- N3Ti2Zr in P-3m1, at 5 gigapascals: LDA mean atomic volume 10 A^3/atom
- HfN8Si5 in R-3m: SevenNet-l3i5+D3(BJ) (machine-learned potential) bulk modulus K 301 GPa
- C2Ge3Pb3 in R3m: revPBE mean density of states in a window of roughly ±0.2 eV centred on EF 0.269 states/eV per atom
- AlAs8B7 in Pmm2: GFN1-xTB (tight binding) (remark: doubtful: it relaxed to a cell whose proportions differ from the given one's by over 8%) softest optical mode frequency at q = 0 (negative if unstable) -366.9 cm⁻¹
- ordered Ga0.75Al0.25N in P3m1, +1% biaxial strain parallel to (10-10), zero out-of-plane strain: BLYP+D3 hole effective mass mh* harmonically averaged over directions 0.509 m_0
- Al2NbNi in Fm-3m, at 4.5 gigapascals: GGA-PBEsol theoretical density 6.194 g/cm^3, average nearest-neighbor distance ⟨dNN⟩ 2.616 Å, avg. NN distance at the Nb site (12 neighbors) 2.751 Å
- antifluorite dimagnesium stannide, fixed Mg2Pb cell: r²SCAN average nearest-neighbor distance ⟨dNN⟩ 2.953 Å, avg. NN distance at the Sn site (8 neighbors) 2.953 Å
- BaO5Zr2 in C2/m: GGA-PBE mean atomic volume 16 A^3/atom
- CsCdI2Br in C2: GGA-PBEsol mean atomic volume 38 A^3/atom
- Co2CuNi in R3m, (10-10) biaxial strain, ε = +0.8%: GGA-PBEsol magnetic moment 0.9 μB per atom
- AlNiZr in P-62m: GGA-PBEsol mean density of states in a window of roughly ±0.2 eV centred on EF 0.536 states/eV per atom
- CdNa2O6Se2 in R-3m: r²SCAN me* 0.68 m_0
- PbSi3 in R3m: WC mean atomic volume 24 A^3/atom
- rutile hafnium dioxide, (001) biaxial strain, ε = +0.8%: rSCAN hole effective mass mh* harmonically averaged over directions 1.985 m_0
- ordered Ba0.5Sr0.5HfO3 in P4/mmm: GGA-PBEsol me* 0.46 m_0
- Pd4GeSi in P-6m2, at 4.5 GPa: PET-MAD-S 1.6 (machine-learned potential) mean atomic volume 14 A^3/atom